Simulation summary

Ti$_2$NbMn$_3$ (P4/mmm, no. 123), Ta atom occupying a Ti lattice site (Ta$_\text{Ti}$), 1 in 8 | rev-vdW-DF2 | density of electronic states g(E) within roughly 0.4 eV on either side of the Fermi level 0.882 states/eV per atom | spin polarization P close to the Fermi level -29.79 % | net spin magnetisation per cell 4.339 μB | maximum local spin moment 1.215 μB
Pd$_2$AgCu$_3$, slab cut parallel to the (101) plane, about 8 Å thick ({310} on the underlying cubic axes) | DFT-r2SCAN | density of electronic states g(E) within roughly 0.2 eV on either side of the Fermi level 0.308 states/eV per atom
ordered Ba$_{0.5}$Sr$_{0.25}$Ca$_{0.25}$(1 1 0) surface (P4mm, no. 99), 10.1 Å film | HISS+SOC | density of electronic states g(E) within roughly 0.2 eV on either side of the Fermi level 1.209 states/eV per atom
CuAlSTe (Cc) | rSCAN | harmonic mean of the directional hole effective masses 0.443 m_e